Calculated properties

reaction Ir(Me-amd)(CO)2* + O* → Ir(Me-amd)(CO)* + CO2* on Ir(111) precovered with 7.4 O per nm², 1.61 nm² cell, Me-amd: N,N'-dimethylacetamidinate
functional: r2SCAN+rVV10//rev-vdW-DF2
remark: the same calculation in rev-vdW-DF2 missed its lab check on clean surfaces' barriers; the barrier may be too high, as the path starts above the reactants' lowest state; the barrier may be too low, as DFT didn't follow the whole path; DFT didn't follow the whole path
E$_{act}$ vs. separately adsorbed reactants: 1.87 eV

CHCCHCHCHCC + O → CCCHCHCHCC + OH reaction with all species adsorbed on Rh(100)
functional: optB88-vdW//rev-vdW-DF2
remark: the same calculation in rev-vdW-DF2 missed its lab check
E$_{act}$ vs. separately adsorbed reactants: 1.36 eV

reaction Mo(acac)3* + O* → Mo(acac)2* + CH3C(O)2CHC(CH3)O* on Mo(110) precovered with 6.8 O per nm², 1.75 nm² cell, acac: acetylacetonate
functional: r2SCAN+rVV10//rev-vdW-DF2
remark: the same calculation in rev-vdW-DF2 missed its lab check on clean surfaces' barriers; a lower path, on which other bonds change too, may exist
E$_{act}$ vs. separately adsorbed reactants: 1.91 eV